[scalar-relativistic ωB97M-V] isolated neutral Zn–Ta atom pair, collision: head-on, energy: CM frame, electronic state: lowest found (remark: not checked against measurements; lacks spin-orbit coupling, which matters here): distance of closest approach at 1 eV = 2.189 angstrom, distance of closest approach at 3 eV = 1.965 angstrom, distance of closest approach at 10 eV = 1.665 angstrom, distance of closest approach at 30 eV = 1.380 angstrom, distance of closest approach at 100 eV = 1.100 angstrom
[scalar-relativistic CCSD(T)] isolated neutral Fe–Ni atom pair, collision: head-on, energy: CM frame, electronic state: lowest found (remark: not checked against measurements): distance of closest approach at 10 eV = 1.369 angstrom, distance of closest approach at 30 eV = 1.158 angstrom, distance of closest approach at 100 eV = 0.923 angstrom, distance of closest approach at 300 eV = 0.715 angstrom, distance of closest approach at 3000 eV = 0.3695 angstrom
[scalar-relativistic r2SCAN] an isolated pair of neutral Te and W atoms, lowest electronic state found, head-on collision, by centre-of-mass energy (remark: not checked against measurements; lacks spin-orbit coupling, which matters here): distance of closest approach at 1 eV = 1.983 angstrom, distance of closest approach at 3 eV = 1.910 angstrom, distance of closest approach at 10 eV = 1.755 angstrom, distance of closest approach at 30 eV = 1.548 angstrom, distance of closest approach at 100 eV = 1.260 angstrom
[scalar-relativistic PBE0] isolated neutral Cs–Hg atom pair, collision: head-on, energy: CM frame, electronic state: lowest found (remark: not checked against measurements): distance of closest approach at 1000 eV = 0.785 angstrom, distance of closest approach at 3000 eV = 0.576 angstrom